Calculated properties

compound, symmetry, system, functional, formation enthalpy [eV atom⁻¹]
NbO2TlY, "P1, No. 1", -, r²SCAN, -2.25
Nb2Ni3P4, Pnma, -, r²SCAN, -0.80
Mo2O5Zr, "C2/c, No. 15", -, r²SCAN, -2.40
ordered Zr0.5Ti1.5CrMn3, "P3m1, No. 156", -, r²SCAN, -0.09
MgCoC, Pnma, -, r²SCAN, 0.09
Ge3Pt, "R-3m, No. 166", -, r²SCAN, -0.16
Fe3La2Sn5, "Pmma, No. 51", -, r²SCAN, -0.40
Cd4GeTe6, Cc, -, HSE06+D3, -0.33
FeHfNiO5, "Pbam, No. 55", -, r²SCAN+U, -2.18
Ti2TaC, C2/m, -, r²SCAN, -0.52
Al2As4BeGe2, "P-421m, No. 113", -, r²SCAN+rVV10, -0.35
InMgN, "R-3m, No. 166", -, r²SCAN, -0.40
FeO4Ru, "I41md, No. 109", -, r²SCAN+U, -1.39
Al2HfTe5, P-6m2, -, r²SCAN+rVV10, -0.52
Co3In2RhTi2, "P4/nmm, No. 129", -, r²SCAN, -0.39
SrZnO2, Pnma, -, r²SCAN+U, -2.40
GeSSe3, "Ama2, No. 40", -, r²SCAN+rVV10, -0.17
GaSi3, Pmma, -, r²SCAN, 0.11
Mg11CoMo12O48, C2, -, r²SCAN+U, -2.26
Mg13Cd3Zn2Ni3O21, Cm, -, r²SCAN+U, -2.38
Ga5Ta4O8, Cmcm, no spin, r²SCAN, -1.92
MoN4Yb2, "I4/mmm, No. 139", -, r²SCAN, -0.89
As4Sb2Zn3, "P21/c, No. 14", -, r²SCAN+rVV10, -0.15
Ga5Ge2Bi, Pm, -, r²SCAN, 0.11